First-principles data

We ran r2SCAN with HSE06 band edges on a Tm-on-Mg substitution in magnesium orthovanadate (Mg3V2O8) in R-3m and found that its non-4f unpaired-electron count for net charge +1 is 0.00 and its non-4f unpaired-electron count for net charge 0 is 1.
When the Pr self-interstitial in NaPrTe2 in Fd-3m is calculated with r2SCAN+rVV10 with HSE06 band edges (remark: further charges may be stable), the non-4f unpaired-electron count for net charge +2 is 1 and the non-4f unpaired-electron count for net charge +1 is 2.
We ran r2SCAN with HSE06 band edges on a Mg-on-Er substitution in Er3CuSnS7 in P63 (remark: further charges may be stable) and found that its non-4f unpaired-electron count for net charge 0 is 1 and its non-4f unpaired-electron count for net charge -1 is 0.00.
We ran r2SCAN+rVV10 with HSE06 band edges on a Ho-on-Ba substitution in Ba2TiS4 in Pnma (4c (0.02, 0.25, 0.17)) (remark: further charges may be stable) and found that its non-4f unpaired-electron count for net charge +1 is 0.00 and its non-4f unpaired-electron count for net charge 0 is 1.
When a Na-on-Tm antisite defect in Na3Tm2InSe6 in C2/m is calculated with r2SCAN+rVV10 with HSE06 band edges, the non-4f unpaired-electron count for net charge 0 is 0.00, the non-4f unpaired-electron count for net charge -1 is 1 and the non-4f unpaired-electron count for net charge -2 is 0.00.
When a Ho-on-Y substitution in spinel Y2MgS4 is calculated with r2SCAN with HSE06 band edges, the non-4f unpaired-electron count for net charge +1 is 1 and the non-4f unpaired-electron count for net charge 0 is 0.00.
When an Er-on-Cu substitution in enargite-type copper thiophosphate (2a site at (0, 0.15, 0)) is calculated with r2SCAN with HSE06 band edges, the non-4f unpaired-electron count for net charge +2 is 0.00, the non-4f unpaired-electron count for net charge +1 is 1, the non-4f unpaired-electron count for net charge 0 is 0.00 and the non-4f unpaired-electron count for net charge -2 is 0.00.
When Tb on Ba's site in Ba2Si5N8 in Pmn21 (site 2a at 0 0.14 0.37) is calculated with r2SCAN with HSE06 band edges (remark: further charges may be stable), the non-4f unpaired-electron count for net charge +1 is 0.00 and the non-4f unpaired-electron count for net charge -1 is 2.